DFT results

Rh$_2$La$_2$Sr in C2/m was studied in r2SCAN meta-GGA, where its average atomic basin volume of strontium from Bader analysis equals 26.6 Å³, its average atomic basin volume of lanthanum from Bader analysis equals 28.1 Å³ and its average atomic basin volume of rhodium from Bader analysis equals 36.3 Å³.

Within r2SCAN meta-GGA, Ca2MgRh4Ge3 in P-4m2 is found to have a ρλ product along the least favorable axis of 20.9 ×10⁻¹⁶ Ω m².